DFT results

SevenNet-l3i5 (machine-learned potential) gives CHf₂N₂V [Imm2, No. 44] (remark: not the ground state) a bulk modulus of 238 GPa.

HSE06 hybrid DFT gives GaIn₄LuN₆ [C2/m, No. 12] a density of 8.947 g/cm³, a mean distance to the nearest neighbour of 2.254 Å, a lattice constant a of 16.86 Å, a lattice constant b of 3.255 Å, a lattice constant c of 5.645 Å and a β of the conventional cell of 109.3 °.

LAK predicts that CdMg₂SeTe₂ [I-4m2, No. 119] has a hole mass (harmonic mean over directions) of 0.430 m_e.

r²SCAN+rVV10 gives BiS₄Sb₃SeTe [Cm, No. 8] (remark: doubtful: it includes the strain energy of another functional's geometry) a formation energy of -0.3 eV/atom.

r2SCAN meta-GGA predicts that AgAsBa₂ [R-3m, No. 166] has a hole mass (harmonic mean over directions) of 1.574 m_e, a shear modulus (Hill average) of 12.31 GPa, a Young's modulus (Hill average) of 31.12 GPa, an elastic constant C11 of 43.23 GPa and an elastic constant C12 of 13.41 GPa.

DFT (PBEsol) gives BaLa₂Te₅Zn [I4/mcm, No. 140] (remark: without LO-TO splitting) a highest zone-center phonon frequency of 217 cm-1.

r2SCAN meta-GGA gives CdS₂Sn [R-3m, No. 166] (using the SnHgS₂ cell parameters) a computed band gap of 0.0 eV.

r²SCAN+D3(BJ) predicts that C₂CsCu [P4₂/mmc, No. 131] has a volume of 27 Å³/atom.

MACE-MPA-0 (machine-learned potential) gives AlO₃Pb [P-31m, No. 162] an elastic constant C44 of 3.85 GPa and a Poisson's ratio (Hill average) of 0.235.

DFT (PBEsol) predicts that Al₂InNP₂ [I-4m2, No. 119] has a mean electron effective mass of 0.08 m_e.

r2SCAN meta-GGA gives CoNi3Pt2 [P3m1] a lowest optical phonon at the zone centre (negative if imaginary) of 35.75 cm⁻¹.

r2SCAN meta-GGA gives Ag₂HfO₆W [R-3, No. 148] (remark: doubtful: two programs disagree under PBEsol) a static dielectric constant of 119.

DFT (PBEsol) gives Fe2CoGa [F-43m] a net magnetic moment of 1.2 μB/atom. Experimentally, Fe2CoGa (L2_1, Fm-3m) has a saturation moment per atom of 1.27 μB.

optB88-vdW predicts that ordered W₀.₅Mo₀.₅Ru [Pmmm, No. 47] (using the WMoPt₂ cell parameters) has a density of states within about 0.2 eV of the Fermi level of 1.269 states/eV per atom and a mean Fermi velocity of 4.241 10⁵ m/s.

r2SCAN meta-GGA predicts that Ga₇P₅Sb₂ [R3m, No. 160] (using the In₇P₅Sb₂ cell parameters) has a mean distance to the nearest neighbour of 2.560 Å and a mean distance from the Ga site to its 4 nearest neighbours of 2.641 Å.

HSEsol+SOC gives S₃Se₂TeZn₆ [P3m1, No. 156] (biaxially strained by +1.5% in the (0001) plane) a computed band gap of 1.0 eV.